First-principles data

A (001)-oriented surface of cubic FeRu (#227) (7.3 Å slab) was studied in PBEsol (remark: not the ground state), where its mean distance to the nearest neighbour equals 2.447 Å, its distance between the film's outermost nuclei equals 5.360 Å and its shortest distance between two atoms equals 2.347 Å.

A (112̄0)-oriented surface of rhombohedral GaAlAsBi (#160) (4.3 Å slab) was studied in PBE, where its mean distance to the nearest neighbour equals 2.519 Å, its distance between the film's outermost nuclei equals 3.145 Å and its shortest distance between two atoms equals 2.442 Å.

A (101)-oriented surface of tetragonal Hf₂N₂O (#139) (7.4 Å slab) was studied in r2SCAN, where its mean distance to the nearest neighbour equals 1.993 Å, its distance between the film's outermost nuclei equals 5.570 Å and its shortest distance between two atoms equals 1.940 Å.

Within PBEsol, a (010)-oriented surface of orthorhombic NaCoO₂ (#59) (8.6 Å slab) is found to have a mean distance to the nearest neighbour of 1.983 Å, a distance between the film's outermost nuclei of 6.817 Å and a shortest distance between two atoms of 1.848 Å.

Within PBE, the (10-10) surface of wurtzite CdTe (P63mc) (12.1 Å film) is found to have a mean distance to the nearest neighbour of 2.816 Å, a distance between the film's outermost nuclei of 10.00 Å and a shortest distance between two atoms of 2.744 Å.

The (100) surface of FePd2Ni4 (C2/m) (8.5 Å film) was studied in PBEsol, where its mean distance to the nearest neighbour equals 2.457 Å, its distance between the film's outermost nuclei equals 7.818 Å and its shortest distance between two atoms equals 2.412 Å.

The (11-20) surface of InAl3N4 (P3m1) (6.4 Å film) was studied in PBEsol, where its mean distance to the nearest neighbour equals 1.861 Å, its distance between the film's outermost nuclei equals 5.410 Å and its shortest distance between two atoms equals 1.783 Å.

A (112̄0)-oriented surface of trigonal Cd₃SeTe₂ (#156) (6.7 Å slab) was studied in LDA, where its mean distance to the nearest neighbour equals 2.644 Å, its distance between the film's outermost nuclei equals 4.958 Å and its shortest distance between two atoms equals 2.542 Å.

A (001)-oriented surface of orthorhombic MnZnTe₂ (#58) (8.3 Å slab) was studied in LDA, where its mean distance to the nearest neighbour equals 2.683 Å, its distance between the film's outermost nuclei equals 8.499 Å and its shortest distance between two atoms equals 2.677 Å.

Within PBE, a (110)-oriented film of Li (approx. thickness 7 Å, Ca instead of the outermost Li) is found to have a mean distance to the nearest neighbour of 2.977 Å, a height between the outermost atoms of 5.825 Å and a distance from a replaced site to the nearest atom of the rest of the film of 3.382 Å.

Within PBEsol, the (100) surface of GaSb (I-4m2) (10.9 Å film) is found to have a mean distance to the nearest neighbour of 2.833 Å, a distance between the film's outermost nuclei of 8.789 Å and a shortest distance between two atoms of 2.830 Å.

Within r2SCAN, a (112̄0)-oriented surface of rhombohedral HfSiC₂ (#160) (4.9 Å slab) is found to have a mean distance to the nearest neighbour of 1.921 Å, a distance between the film's outermost nuclei of 3.543 Å and a shortest distance between two atoms of 1.804 Å.

Within PBE, a (100)-oriented surface of orthorhombic Fe₃Co₂Pd (#65) (8.0 Å slab) is found to have a mean distance to the nearest neighbour of 2.472 Å, a distance between the film's outermost nuclei of 6.343 Å and a shortest distance between two atoms of 2.420 Å.

Within PBEsol, a (112̄0)-oriented surface of wurtzite GaN (#186) (14.3 Å slab) is found to have a mean distance to the nearest neighbour of 1.913 Å, a distance between the film's outermost nuclei of 12.76 Å and a shortest distance between two atoms of 1.836 Å.

A (100)-oriented surface of tetragonal TiVO₄ (#119) (3.7 Å slab) was studied in PBEsol, where its mean distance to the nearest neighbour equals 1.804 Å, its distance between the film's outermost nuclei equals 2.237 Å and its shortest distance between two atoms equals 1.702 Å.

An ultrathin sheet of MoW₃S₈ was studied in PBEsol, where its mean distance to the nearest neighbour equals 2.397 Å, its height between the outermost atoms equals 3.130 Å, its lattice constant a equals 6.291 Å, its mean distance from Mo to its 6 nearest neighbours equals 2.397 Å and its mean distance from W to its 6 nearest neighbours equals 2.397 Å.

The (11-20) surface of Ga2NP (P3m1) (3.5 Å film) was studied in r2SCAN, where its mean distance to the nearest neighbour equals 1.939 Å, its distance between the film's outermost nuclei equals 2.713 Å and its shortest distance between two atoms equals 1.824 Å.

Within PBE, the (10-10) surface of L11 CoPt (R-3m) (3.9 Å film) is found to have a mean distance to the nearest neighbour of 2.488 Å, a distance between the film's outermost nuclei of 2.559 Å and a shortest distance between two atoms of 2.378 Å.

An ultrathin sheet of monoclinic NbWS₄ (#12) (2-layer-thick film) was studied in PBE+D3(BJ), where its mean distance to the nearest neighbour equals 2.419 Å, its height between the outermost atoms equals 9.148 Å and its mean spacing of the layers equals 5.992 Å.

A (010)-oriented surface of monoclinic Cd₄S₃Se (#8) (4.2 Å slab) was studied in PBE, where its mean distance to the nearest neighbour equals 2.490 Å, its distance between the film's outermost nuclei equals 2.934 Å and its shortest distance between two atoms equals 2.473 Å.

A (101̄0)-oriented surface of trigonal K₂GeF₆ (9.7 Å slab) was studied in PBEsol, where its mean distance to the nearest neighbour equals 2.017 Å, its distance between the film's outermost nuclei equals 7.902 Å and its shortest distance between two atoms equals 1.799 Å.

Within r2SCAN, a (100)-oriented surface of tetragonal LaRhSi₃ (#107) (8.5 Å slab) is found to have a mean distance to the nearest neighbour of 2.526 Å, a distance between the film's outermost nuclei of 6.420 Å and a shortest distance between two atoms of 2.291 Å.

The (110) surface of LaNi2SiGe (I4mm) (4.1 Å film) was studied in PBEsol, where its mean distance to the nearest neighbour equals 2.370 Å, its distance between the film's outermost nuclei equals 2.894 Å and its shortest distance between two atoms equals 2.288 Å.

Within LDA, a (101̄0)-oriented surface of wurtzite InSb (#186) (11.8 Å slab) is found to have a mean distance to the nearest neighbour of 2.772 Å, a distance between the film's outermost nuclei of 9.832 Å and a shortest distance between two atoms of 2.726 Å.

The (110) surface of rock-salt CaTe (Fm-3m) (4.5 Å film) was studied in PBEsol, where its mean distance to the nearest neighbour equals 2.991 Å, its distance between the film's outermost nuclei equals 2.571 Å and its shortest distance between two atoms equals 2.991 Å.

A (101)-oriented surface of D0c Pt₃Al (4.5 Å slab) was studied in PBEsol, where its mean distance to the nearest neighbour equals 2.621 Å, its distance between the film's outermost nuclei equals 2.205 Å and its shortest distance between two atoms equals 2.618 Å.

A (112̄0)-oriented surface of trigonal TiWN (#156) (6.0 Å slab) was studied in PBEsol, where its mean distance to the nearest neighbour equals 2.006 Å, its distance between the film's outermost nuclei equals 4.396 Å and its shortest distance between two atoms equals 1.969 Å.

Within PBE, a (001)-oriented surface of orthorhombic WPdSi (#62) (7.5 Å slab) is found to have a mean distance to the nearest neighbour of 2.471 Å, a distance between the film's outermost nuclei of 6.130 Å and a shortest distance between two atoms of 2.390 Å.

Within r2SCAN, a (001)-oriented surface of cubic SrSi₂ (#212) (8.2 Å slab) is found to have a mean distance to the nearest neighbour of 2.596 Å, a distance between the film's outermost nuclei of 6.893 Å and a shortest distance between two atoms of 2.309 Å.

Within r2SCAN, a (112̄0)-oriented surface of O3-KCrS₂ (5.4 Å slab) is found to have a mean distance to the nearest neighbour of 2.503 Å, a distance between the film's outermost nuclei of 4.759 Å and a shortest distance between two atoms of 2.240 Å.

Within PBE, a (112̄0)-oriented surface of rhombohedral CdZnO₂ (#160) (3.4 Å slab) is found to have a mean distance to the nearest neighbour of 1.919 Å, a distance between the film's outermost nuclei of 1.936 Å and a shortest distance between two atoms of 1.843 Å.

A (010)-oriented surface of orthorhombic Fe₃Ni₂ (#69) (7.5 Å slab) was studied in PBEsol, where its mean distance to the nearest neighbour equals 2.392 Å, its distance between the film's outermost nuclei equals 5.702 Å and its shortest distance between two atoms equals 2.363 Å.